Simulation summary

formula & symmetry & method & result \\
\hline
Sb3O4F & P21/c & r²SCAN & highest phonon frequency 749 cm-1; highest longitudinal phonon frequency at gamma 748 cm-1; mean phonon frequency 298 cm-1; Debye temperature of the mean phonon frequency 571 K; widest phonon gap 25 cm-1; zero point energy 55.3 meV/atom \\
ScCoCsSe$_{3}$ & No. 63 & r2SCAN+rVV10 & highest phonon frequency 283 cm-1; highest longitudinal phonon frequency at gamma 282 cm-1; mean phonon frequency 141 cm-1; Debye temperature of the mean phonon frequency 271 K; widest phonon gap 0 cm-1; zero point energy 26.3 meV/atom \\
barium tantalum fluoride (BaTaF₇) & P2₁/m & r²SCAN & highest phonon frequency 657 cm-1; highest longitudinal phonon frequency at gamma 657 cm-1; mean phonon frequency 277 cm-1; Debye temperature of the mean phonon frequency 531 K; widest phonon gap 54 cm-1; zero point energy 51.5 meV/atom \\
Na$_{2}$HPO$_{3}$ & No. 14 & r²SCAN & highest phonon frequency 2436 cm-1; mean phonon frequency 540 cm-1; Debye temperature of the mean phonon frequency 1036 K; widest phonon gap 1246 cm-1; zero point energy 100.5 meV/atom; isochoric specific heat at 298 K 0.917 J/(g K) \\